Computed values

Q: What does DFT (r2SCAN) give for tetragonal LaPdGeP [P4/nmm]?
A: The unscreened intraband plasma energy is 3.77 eV, the lowest of the three principal unscreened plasma energies is 2.10 eV, the lowest plasmon energy is 15.28 eV, the total solar absorptance of an opaque surface is 57 %, the visible light transmission (VLT) through a 10 nm film is 33 % and the hyperbolic bandwidth is 0.00 eV.

Q: What does DFT (r2SCAN) give for tetragonal RhAu<sub>4</sub> [I4/m]?
A: The unscreened intraband plasma energy is 4.36 eV, the lowest of the three principal unscreened plasma energies is 4.15 eV, the lowest plasmon energy is 22.72 eV, the −ε<sub>1</sub>/ε<sub>2</sub> at 633 nm is 0.23, the total solar absorptance of an opaque surface is 38 % and the visible light transmission (VLT) through a 10 nm film is 17 %.

Task: estimate the DFT (r2SCAN) result for Co2Ni [Immm].
Answer: unscreened intraband plasma energy 7.16 eV, lowest of the three principal unscreened plasma energies 6.75 eV, lowest plasmon energy 12.05 eV, −ε<sub>1</sub>/ε<sub>2</sub> at 633 nm 0.51, total solar absorptance of an opaque surface 28 % and visible light transmission (VLT) through a 10 nm film 21 %

Q: What does DFT (r2SCAN) give for ScTiPd2 [Fm-3m]?
A: The unscreened intraband plasma energy is 3.79 eV, the lowest of the three principal unscreened plasma energies is 3.69 eV, the lowest plasmon energy is 10.92 eV, the −ε<sub>1</sub>/ε<sub>2</sub> at 633 nm is 1.3, the total solar absorptance of an opaque surface is 38 % and the visible light transmission (VLT) through a 10 nm film is 62 %.

Q: What does DFT (r2SCAN) give for monoclinic Zr<sub>2</sub>NiGeSi [C2/m]?
A: The unscreened intraband plasma energy is 2.88 eV, the lowest of the three principal unscreened plasma energies is 2.63 eV, the lowest plasmon energy is 18.04 eV, the total solar absorptance of an opaque surface is 49 %, the visible light transmission (VLT) through a 10 nm film is 25 % and the hyperbolic bandwidth is 0.00 eV.

Task: estimate the DFT (r2SCAN) result for Ti2NiIrCu2Al2 [P-4m2].
Answer: unscreened intraband plasma energy 3.21 eV, lowest of the three principal unscreened plasma energies 3.08 eV, lowest plasmon energy 16.79 eV, total solar absorptance of an opaque surface 48 %, visible light transmission (VLT) through a 10 nm film 26 % and hyperbolic bandwidth 0.00 eV

Q: What does DFT (r2SCAN) give for tetragonal HfNi<sub>6</sub>Ga [P4/mmm]?
A: The unscreened intraband plasma energy is 3.04 eV, the lowest plasmon energy is 13.07 eV, the −ε<sub>1</sub>/ε<sub>2</sub> at 633 nm is 0.23, the total solar absorptance of an opaque surface is 39 %, the visible light transmission (VLT) through a 10 nm film is 17 % and the hyperbolic bandwidth is 0.00 eV.

Q: What does DFT (r2SCAN) give for orthorhombic LaMg<sub>6</sub>Ag<sub>6</sub> [Immm]?
A: The unscreened intraband plasma energy is 4.02 eV, the lowest plasmon energy is 9.06 eV, the −ε<sub>1</sub>/ε<sub>2</sub> at 633 nm is 1.6, the total solar absorptance of an opaque surface is 22 %, the visible light transmission (VLT) through a 10 nm film is 37 % and the hyperbolic bandwidth is 0.00 eV.

Q: What does DFT (r2SCAN) give for Y2RuRhAl [Imm2]?
A: The unscreened intraband plasma energy is 3.87 eV, the lowest of the three principal unscreened plasma energies is 3.09 eV, the lowest plasmon energy is 12.81 eV, the total solar absorptance of an opaque surface is 44 %, the visible light transmission (VLT) through a 10 nm film is 28 % and the hyperbolic bandwidth is 0.00 eV.

Q: What does DFT (r2SCAN) give for rhombohedral NdAu3Al7 [R-3c, #167]?
A: The unscreened intraband plasma energy is 3.62 eV, the lowest of the three principal unscreened plasma energies is 2.34 eV, the lowest plasmon energy is 15.25 eV, the total solar absorptance of an opaque surface is 42 %, the visible light transmission (VLT) through a 10 nm film is 15 % and the hyperbolic bandwidth is 0.00 eV.

Task: estimate the DFT (r2SCAN) result for Y3Ga4Al4 [Immm].
Answer: unscreened intraband plasma energy 3.51 eV, lowest of the three principal unscreened plasma energies 3.28 eV, lowest plasmon energy 14.35 eV, total solar absorptance of an opaque surface 38 %, visible light transmission (VLT) through a 10 nm film 16 % and hyperbolic bandwidth 0.00 eV

Q: What does DFT (r2SCAN) give for monoclinic LiPb<sub>2</sub>PdO<sub>6</sub> [P2<sub>1</sub>/c]?
A: The unscreened intraband plasma energy is 2.11 eV, the lowest of the three principal unscreened plasma energies is 1.64 eV, the lowest plasmon energy is 18.91 eV, the total solar absorptance of an opaque surface is 73 %, the visible light transmission (VLT) through a 10 nm film is 58 % and the hyperbolic bandwidth is 0.00 eV.

Q: What does r2SCAN+rVV10 give for monoclinic CuSnTe<sub>2</sub> [P2/m]?
A: The unscreened intraband plasma energy is 2.60 eV, the lowest of the three principal unscreened plasma energies is 2.04 eV, the lowest plasmon energy is 14.88 eV, the total solar absorptance of an opaque surface is 54 %, the visible light transmission (VLT) through a 10 nm film is 25 % and the hyperbolic bandwidth is 0.00 eV.

Task: estimate the DFT (r2SCAN) result for orthorhombic Hf<sub>2</sub>RhPt<sub>5</sub> [Pbam].
Answer: unscreened intraband plasma energy 3.40 eV, lowest of the three principal unscreened plasma energies 3.30 eV, lowest plasmon energy 13.37 eV, total solar absorptance of an opaque surface 47 %, visible light transmission (VLT) through a 10 nm film 18 % and hyperbolic bandwidth 0.00 eV

Task: estimate the DFT (r2SCAN) result for MgCoGa4 [Pmma].
Answer: unscreened intraband plasma energy 4.06 eV, lowest of the three principal unscreened plasma energies 3.50 eV, lowest plasmon energy 14.72 eV, total solar absorptance of an opaque surface 40 %, visible light transmission (VLT) through a 10 nm film 12 % and hyperbolic bandwidth 0.00 eV

Task: estimate the DFT (r2SCAN) result for hexagonal V<sub>4</sub>InGeC<sub>2</sub> [P-6m2].
Answer: unscreened intraband plasma energy 3.37 eV, lowest of the three principal unscreened plasma energies 2.22 eV, lowest plasmon energy 18.22 eV, total solar absorptance of an opaque surface 46 %, visible light transmission (VLT) through a 10 nm film 23 % and hyperbolic bandwidth 0.00 eV

Task: estimate the DFT (r2SCAN) result for tetragonal Mg<sub>5</sub>Au<sub>4</sub>Ga [P4/mmm].
Answer: unscreened intraband plasma energy 8.12 eV, lowest of the three principal unscreened plasma energies 7.48 eV, lowest plasmon energy 8.76 eV, −ε<sub>1</sub>/ε<sub>2</sub> at 633 nm 2.6, total solar absorptance of an opaque surface 13 % and visible light transmission (VLT) through a 10 nm film 25 %

Task: estimate the DFT (r2SCAN) result for tetragonal Ti<sub>3</sub>AuAl<sub>2</sub> [P4/mmm].
Answer: unscreened intraband plasma energy 3.92 eV, lowest of the three principal unscreened plasma energies 2.44 eV, lowest plasmon energy 14.56 eV, total solar absorptance of an opaque surface 42 %, visible light transmission (VLT) through a 10 nm film 25 % and hyperbolic bandwidth 0.00 eV

Task: estimate the DFT (r2SCAN) result for CaPd8Cu4 [I4/mmm].
Answer: unscreened intraband plasma energy 3.80 eV, lowest plasmon energy 7.45 eV, −ε<sub>1</sub>/ε<sub>2</sub> at 633 nm 0.17, total solar absorptance of an opaque surface 40 %, visible light transmission (VLT) through a 10 nm film 25 % and hyperbolic bandwidth 0.00 eV

Q: What does DFT (r2SCAN) give for monoclinic Ca<sub>2</sub>ZrNbN<sub>4</sub> [P2/m]?
A: The unscreened intraband plasma energy is 4.06 eV, the lowest of the three principal unscreened plasma energies is 3.69 eV, the lowest plasmon energy is 1.53 eV, the spectral width of the transmission window above the plasmon is 0.78 eV, the total solar absorptance of an opaque surface is 62 % and the visible light transmission (VLT) through a 10 nm film is 78 %.

Task: estimate the DFT (r2SCAN) result for hexagonal W<sub>4</sub>Mn<sub>3</sub> [P6/mmm].
Answer: unscreened intraband plasma energy 2.43 eV, lowest of the three principal unscreened plasma energies 1.86 eV, −ε<sub>1</sub>/ε<sub>2</sub> at 633 nm 0.03, total solar absorptance of an opaque surface 37 %, visible light transmission (VLT) through a 10 nm film 15 % and hyperbolic bandwidth 0.00 eV

Q: What does DFT (r2SCAN) give for tetragonal Zr<sub>4</sub>Bi<sub>2</sub>Sb [I-42d]?
A: The unscreened intraband plasma energy is 2.19 eV, the lowest of the three principal unscreened plasma energies is 2.05 eV, the lowest plasmon energy is 16.76 eV, the total solar absorptance of an opaque surface is 48 %, the visible light transmission (VLT) through a 10 nm film is 32 % and the hyperbolic bandwidth is 0.00 eV.

Q: What does DFT (r2SCAN) give for rhombohedral Y<sub>2</sub>Rh<sub>3</sub>Ga [R-3m]?
A: The unscreened intraband plasma energy is 3.92 eV, the lowest of the three principal unscreened plasma energies is 3.35 eV, the lowest plasmon energy is 11.61 eV, the −ε<sub>1</sub>/ε<sub>2</sub> at 633 nm is 0.07, the total solar absorptance of an opaque surface is 40 % and the visible light transmission (VLT) through a 10 nm film is 18 %.

Q: What does r2SCAN+rVV10 give for orthorhombic SbTe<sub>3</sub> [Pmmm]?
A: The unscreened intraband plasma energy is 8.10 eV, the lowest of the three principal unscreened plasma energies is 6.58 eV, the lowest plasmon energy is 5.32 eV, the −ε<sub>1</sub>/ε<sub>2</sub> at 633 nm is 2.7, the total solar absorptance of an opaque surface is 11 % and the visible light transmission (VLT) through a 10 nm film is 22 %.

Q: What does DFT (r2SCAN) give for CrRh7 [Fm-3m]?
A: The unscreened intraband plasma energy is 8.28 eV, the lowest plasmon energy is 9.19 eV, the −ε<sub>1</sub>/ε<sub>2</sub> at 633 nm is 1.1, the total solar absorptance of an opaque surface is 19 %, the visible light transmission (VLT) through a 10 nm film is 13 % and the mean interband ε″ (800–2500 nm) is 67.

Task: estimate the DFT (r2SCAN) result for tetragonal Sc<sub>2</sub>TiSnN [P4/mmm].
Answer: unscreened intraband plasma energy 2.03 eV, lowest of the three principal unscreened plasma energies 1.94 eV, lowest plasmon energy 15.45 eV, total solar absorptance of an opaque surface 51 %, visible light transmission (VLT) through a 10 nm film 35 % and hyperbolic bandwidth 0.00 eV

Task: estimate the r2SCAN+rVV10 result for hexagonal Ca<sub>3</sub>In<sub>3</sub>SnBi<sub>2</sub> [P-62m].
Answer: unscreened intraband plasma energy 4.16 eV, lowest of the three principal unscreened plasma energies 3.17 eV, lowest plasmon energy 11.26 eV, total solar absorptance of an opaque surface 41 %, visible light transmission (VLT) through a 10 nm film 23 % and hyperbolic bandwidth 0.00 eV

Task: estimate the DFT (r2SCAN) result for monoclinic Ag<sub>5</sub>TeO<sub>4</sub> [C2/m].
Answer: unscreened intraband plasma energy 3.78 eV, lowest of the three principal unscreened plasma energies 1.61 eV, lowest plasmon energy 2.23 eV, interband threshold energy E<sub>ib</sub> 1.80 eV, spectral width of the transmission window above the plasmon 0.00 eV and total solar absorptance of an opaque surface 57 %

Task: estimate the DFT (r2SCAN) result for tetragonal Pd<sub>6</sub>SnSbTe [I4mm].
Answer: unscreened intraband plasma energy 3.59 eV, lowest of the three principal unscreened plasma energies 2.10 eV, lowest plasmon energy 14.25 eV, −ε<sub>1</sub>/ε<sub>2</sub> at 633 nm 0.57, total solar absorptance of an opaque surface 35 % and visible light transmission (VLT) through a 10 nm film 25 %

Task: estimate the DFT (r2SCAN) result for Sr2CaAg9 [R-3m].
Answer: unscreened intraband plasma energy 4.07 eV, lowest of the three principal unscreened plasma energies 3.86 eV, lowest plasmon energy 3.47 eV, spectral width of the transmission window above the plasmon 0.00 eV, −ε<sub>1</sub>/ε<sub>2</sub> at 633 nm 2.2 and total solar absorptance of an opaque surface 21 %

Task: estimate the DFT (r2SCAN) result for Zr6RhSn2 [P-62m].
Answer: unscreened intraband plasma energy 3.75 eV, lowest of the three principal unscreened plasma energies 2.31 eV, lowest plasmon energy 16.58 eV, −ε<sub>1</sub>/ε<sub>2</sub> at 633 nm 0.04, total solar absorptance of an opaque surface 44 % and visible light transmission (VLT) through a 10 nm film 27 %

Q: What does DFT (r2SCAN) give for rhombohedral RhIrPd<sub>2</sub> [R3m]?
A: The unscreened intraband plasma energy is 6.23 eV, the lowest of the three principal unscreened plasma energies is 5.61 eV, the −ε<sub>1</sub>/ε<sub>2</sub> at 633 nm is 0.71, the total solar absorptance of an opaque surface is 22 %, the visible light transmission (VLT) through a 10 nm film is 14 % and the hyperbolic bandwidth is 0.00 eV.